{"formula": "Ta3W2Mo3", "sg": "Immm", "case": "+1.6% uniaxial strain parallel to [010]", "xc": "GGA-PBEsol", "electronic density of states near the Fermi level (within about 0.2 eV) [states/eV per atom]": 0.462, "E(ε) − E(0) [meV per atom]": 3.662, "uniaxial stress (+ tensile, − compressive) [GPa]": 4.647}
{"formula": "MgNi2Sb", "sg": "Fm-3m", "xc": "DFT-LDA", "electronic density of states near the Fermi level (within about 0.2 eV) [states/eV per atom]": 0.421, "mean magnitude of the group velocity on the Fermi surface [10⁵ m/s]": 6.276}